formula, symmetry, case, functional, remark, result
Mo, Im-3m, "free-standing 0.63 nm thick (100) film, 4 atomic layers", RPBE on rescaled r²SCAN geometries, this method missed its lab check on elements' work functions, work function 3.65 eV
"S-adsorbed Cu(110) (θ = 8.4 S/nm², initially adsorbate-free surface)", -, 0.72 nm² surface cell, rev-vdW-DF2//r²SCAN+rVV10, "a rebuilt layer, which a real surface needn't reach; r2SCAN+rVV10 missed its lab check on level shifts", work function 5.37 eV; ΔWF vs. unmodified surface 0.64 eV
iridium, Fm-3m, "free-standing (110) nanofilm (thickness 1.09 nm), slab of 8 atomic layers, ordered O adlayer (9.5 atoms/nm²) on the top surface", PBEsol on rescaled r²SCAN geometries, this method missed its lab check on elements' work functions, average work function of the top and bottom surfaces 6.00 eV
CN overlayer on Ru(10-15), -, surface cell area 1.35 nm², rev-vdW-DF2, -, work function for an areal density of 7.4 adsorbates per nm² 5.99 eV; average net Bader charge on each adsorbate at 7.4 nm^-2 -0.79 e; work function for an areal density of 8.9 adsorbates per nm² 6.70 eV; average net Bader charge on each adsorbate at 8.9 nm^-2 -0.72 e